Q: What does VASP (PBEsol) give for InP (dopant: Ge, doping level: 1×10¹⁴/cm³, strain: −0.3%)?
A: The impurity binding energy is 77.5 meV, the ⟨r²⟩^(1/2) is 1.66 nm and the freezeout temperature is 97.5 K.

Task: estimate the VASP (PBEsol with hybrid band edges) result for GaAs doped to 10^18.85 cm⁻³ with beryllium and grown at 900 °C with the anion chemical potential a fraction 0.6 of the way from the anion-poor to the anion-rich limit.
Answer: log10 of the hole concentration in cm⁻³ 18.85, log10 of the compensating charge density in e/cm³ 16.01, base-10 logarithm of the equilibrium solubility in cm⁻³ 20.38 and supersaturation expressed as a chemical potential difference -0.685 eV

Q: What does HSE give for Mg3Ga2S6 (R3, rhombohedral)?
A: The computed electronic band gap is 3.25 eV.

Q: What does r²SCAN give for KVO3·H2O (Pna21)?
A: The net magnetization is 0.00 μ_B/atom.

Q: What does r2SCAN+U give for Sr2NiZrO6 (R-3, rhombohedral)?
A: The computed electronic band gap is 1.12 eV.

Q: What does r²SCAN give for Ti2Ta3AlC4 (P-6m2)?
A: The density is 9.88 g cm⁻³, the formation energy ΔE_cp relative to the most competing phases is 35 meV/atom, the atomization energy per atom is 7.51 eV/atom and the DOS at E_F is 0.36 per eV per atom.

Task: estimate the VASP (PBEsol, Makov-Payne) result for HfO2 with an O vacancy on a threefold site next to Sn (Δμ(O) = −3 eV).
Answer: first-electron thermal trap depth below the CBM 1.80 eV, E_opt of the first trapped electron 3.15 eV, defect correlation energy U -0.512 eV and E_B 0.393 eV

Q: What does r²SCAN give for CsCl-type PrMg?
A: The density is 4.55 g cm⁻³, the formation energy ΔE_cp relative to the most competing phases is -17 meV/atom and the DOS at E_F is 1.04 per eV per atom.

Task: estimate the r²SCAN result for Ba2CuO3 (Immm, orthorhombic).
Answer: computed smallest direct gap 1.03 eV

Q: What does r²SCAN give for Ti2MoSb2 (I4/mmm, tetragonal)?
A: The ΔH_f is -0.31 eV/atom.

Q: What does r²SCAN give for Tl2Cu11Se7 (I4/mmm, tetragonal)?
A: The volume per atom is 18.4 A^3/atom.

Q: What does r2SCAN+U ΔSCF, scaled to measurement give for K2NaAlP2 (Ibam, orthorhombic)?
A: The predicted lowest 4f → 5d excitation energy of Eu²⁺ is 1.79 eV.

Task: estimate the optB86b-vdW result for GaAlSeS2 (P-3m1, trigonal).
Answer: formation energy ΔE_cp relative to the most competing phases 40 meV/atom

Q: What does r²SCAN give for the (100) face of B1 magnesium oxide?
A: The γ_surf is 1.09 J/m2.
Experimentally, it has a surface energy of 1.2 J/m² ((100) face, fracture energy, fracture experiments).

Task: estimate the r²SCAN result for UAl4 (I4/mmm).
Answer: density 5.86 g cm⁻³, formation energy ΔE_cp relative to the most competing phases 88 meV/atom, atomization energy per atom 4.10 eV/atom and DOS at E_F 0.60 per eV per atom
Experimentally, UAl4 (Imma) has a density of 6 g/cm³ (293 K).

Q: What does r2SCAN+rVV10 give for Ba2InN (Pm, monoclinic) (spin-paired calculation)?
A: The density is 5.52 g cm⁻³, the atomization energy per atom is 3.59 eV/atom and the DOS at E_F is 0.303 per eV per atom.

Task: estimate the r2SCAN+rVV10 result for the (001) surface of KThPt2 (Pmmn).
Answer: work function φ 1.65 eV

Q: What does r²SCAN give for ThScGe (I4/mmm)?
A: The volume per atom is 24.6 A^3/atom.

Task: estimate the r²SCAN result for CuGaCl4 (P-42c).
Answer: volume per atom 51.9 A^3/atom

Task: estimate the r2SCAN+rVV10 result for the (100) face of Ra3SiO (Pnma, orthorhombic).
Answer: IP 1.90 eV

Q: What does HSE give for half-Heusler NbRuSb (F-43m, cubic)?
A: The computed electronic band gap is 1.01 eV.

Q: What does r²SCAN give for LaCuGe (P-6m2, hexagonal)?
A: The ΔH_f is -0.72 eV/atom.

Task: estimate the r²SCAN result for the (10-12) surface of GeNbS2 (P-6m2) (remark: perhaps lowered by a distortion).
Answer: γ_surf 0.22 J/m2

Q: What does our DFT code (r2SCAN) give for 4H-SiC, doped with 10^18.7 cm⁻³ Al, grown at 1500 °C with anion share 0.8?
A: The log10 of the hole concentration in cm⁻³ is 17.99 and the supersaturation expressed as a chemical potential difference is -0.791 eV.

Q: What does r²SCAN give for Rb2NaAgH4 (I-4, tetragonal)?
A: The density is 3.30 g cm⁻³ and the atomization energy per atom is 2.02 eV/atom.

Task: estimate the HSE result for Na3InCl6 (P-31c, trigonal).
Answer: computed smallest direct gap 5.40 eV

Q: What does GGA-PBE give for the (111) surface of V3Pt (Pm-3m)?
A: The work function φ is 4.67 eV.

Task: estimate the r2SCAN+rVV10 result for RbSiN2H (Cmce).
Answer: density 3.50 g cm⁻³, formation energy ΔE_cp relative to the most competing phases 26 meV/atom and atomization energy per atom 4.31 eV/atom

Q: What does the study of a defect (r2SCAN+rVV10, against HSE06's band edges) give for the hydrogen interstitial in Cs2PdF6 (Fm-3m, cubic)?
A: The defect formation energy at mid-gap under the most favorable growth conditions is 0.87 eV and the ΔE_form(H_i, q = +1, E_F = E_VBM) for a H2 gas reservoir is -2.00 eV.

Q: What does r²SCAN give for CuBSeS (Cc, monoclinic)?
A: The ΔH_f is -0.31 eV/atom.

Q: What does our DFT code (PBE) give for Ag3Pd on the Pd(111) substrate at a temperature of 100 °C and a pressure of 100 Pa (remark: counted from water less hydrogen)?
A: The energy of adsorbed oxygen is 1.96 eV.

Q: What does DD-r2SCANH with spin-orbit coupling give for CuHgIO6 (C2/m, monoclinic)?
A: The computed electronic band gap is 2.72 eV.